DFT results

According to r2SCAN meta-GGA, InTa2S4 (space group Imm2) has a DOS at EF with SOC of 0.31 per eV per atom.
At the r2SCAN meta-GGA level, CuSbOTe (space group Pbcm) shows a DOS at EF with SOC of 0.05 per eV per atom.